First-principles data

akimotoite (MgSiO3) (ε = +4.5% along [0001], all other strain components zero) was studied in r2SCAN, where its mean distance to the nearest neighbour equals 1.827 Å, its shortest distance from Si to its first shell of neighbours equals 1.780 Å and its longest distance from Si to its first shell of neighbours equals 1.832 Å.

ordered AuBr0.25Cl0.75 (space group Amm2) was studied in M05-2X, where its calculated smallest direct gap equals 4.729 eV.

B4PAs2Sb (space group Pmm2) ((100)-plane biaxial strain: +1%) was studied in SCAN+rVV10, where its volume equals 14.3 Å³ per atom.

Within PBE0, CF5NS2 (space group P-1) (P = 3 GPa) is found to have a calculated smallest direct gap of 5.135 eV.

Cu2HgSnSe3Te (space group Cm) ((010)-plane biaxial strain: -0.5%) was studied in PBEsol (remark: without LO-TO splitting), where its top optical phonon equals 219 cm⁻¹.

FeNiCu2 (space group P4mm) was studied in EAM (force field), where its lowest optical phonon at the zone centre (negative if imaginary) equals 125.8 cm⁻¹.

Within PBEsol, In4AsBi3 (space group P-43m) (keeping the Ga4AsBi3 lattice) is found to have a lowest optical phonon at the zone centre (negative if imaginary) of -42.66 cm⁻¹.

Within SevenNet-0 (machine-learned potential), MoNiAl (space group P-6m2) is found to have a shear modulus (Hill average) of 66.49 GPa, a Young's modulus (Hill average) of 180.7 GPa, an elastic constant C11 of 288.0 GPa, an elastic constant C12 of 163.7 GPa, an elastic constant C13 of 161.2 GPa and an elastic constant C33 of 394.9 GPa.

HfCo2B2 (space group I4/mmm) was studied in PET-OMat-S (machine-learned potential), where its volume equals 10.2 Å³ per atom.

MgLu2GeO6 (space group R-3) was studied in PET-OMat-S (machine-learned potential) (remark: without LO-TO splitting), where its top optical phonon equals 670 cm⁻¹.

ordered Ge0.6Si0.4 (space group I41/amd) was studied in MS2 (remark: doubtful: it includes the strain energy of another functional's geometry), where its energy of formation equals 0.02 eV per atom.

Within SevenNet-l3i5 (machine-learned potential), YNiMnZn (space group R3m) (remark: doubtful: it relaxed to a cell whose proportions differ from the given one's by over 8%) is found to have an elastic constant C44 of 29.89 GPa, a Poisson's ratio (Hill average) of 0.376, a longitudinal speed of sound in a polycrystal of 4.503 km/s, a transverse speed of sound in a polycrystal of 2.008 km/s and an elastic Debye temperature of 255.0 K.

HfZr2Se3S3 (space group P1) was studied in DD-r2SCANH+SOC, where its calculated band gap equals 1.39 eV.

MgAs2 (space group P21/m) was studied in HSE06, where its density of states within about 0.2 eV of the Fermi level equals 0.133 states/eV per atom.

CdZn3Te3S (space group Amm2) was studied in r2SCAN (remark: doubtful), where its static permittivity equals 10.4.

Within HSE06, LiKMoSe4 (space group I-4) is found to have a calculated band gap of 2.04 eV.